Calculated properties

Within DFT (PBEsol), LiGaMo2O8 (space group P-1) is found to have a formation energy of -2.03 eV atom⁻¹.
Within HSE06 hybrid DFT, orthorhombic Rb2Ni3Se4 (space group Fddd) is found to have a formation energy of -0.87 eV atom⁻¹.
monoclinic RbTlO (space group C2/m) was studied in DFT (PBE), where its formation energy equals -0.93 eV atom⁻¹.
rhombohedral Hf2VW3 (space group R-3m) was studied in DFT (PBE), where its formation energy equals -0.16 eV atom⁻¹.
trigonal SrInGaH2 (space group P3m1) was studied in r2SCAN meta-GGA, where its formation energy equals -0.44 eV atom⁻¹.
Within DFT (PBE), trigonal LiUCu2P2 (space group P-3m1) is found to have a formation energy of -0.59 eV atom⁻¹.
Within r2SCAN meta-GGA, orthorhombic LuZn2 (space group Imma) is found to have a formation energy of -0.42 eV atom⁻¹.
orthorhombic Mn2FePd3Sb3 (space group Imm2) was studied in r2SCAN meta-GGA, where its formation energy equals -0.35 eV atom⁻¹.
Within r2SCAN+rVV10, tetragonal GdSF (space group P4/nmm) is found to have a formation energy of -3.36 eV atom⁻¹.
Within r2SCAN+U, tetragonal MgMn3Fe8O16 (space group P-4m2) is found to have a formation energy of -1.89 eV atom⁻¹.
Experimentally, K2WO4 (C2/m) has a formation enthalpy of -1581 kJ/mol. Within DFT (PBE), monoclinic K2WO4 (space group C2/m) is found to have a formation energy of -2.22 eV atom⁻¹.
Within r2SCAN meta-GGA, monoclinic KAgCd3S4 (space group Cm) is found to have a formation energy of -0.78 eV atom⁻¹.
Within r2SCAN meta-GGA, orthorhombic CsRbNiAs2 (space group Cmcm) is found to have a formation energy of -0.54 eV atom⁻¹.
Within DFT (PBE), rhombohedral V2CH (space group R-3m) is found to have a formation energy of -0.47 eV atom⁻¹.
monoclinic CsCoO2 (space group Cc) was studied in r2SCAN+U, where its formation energy equals -1.38 eV atom⁻¹.
Within r2SCAN+U, monoclinic LaFeMoO6 (space group P2_1/m) is found to have a formation energy of -2.46 eV atom⁻¹.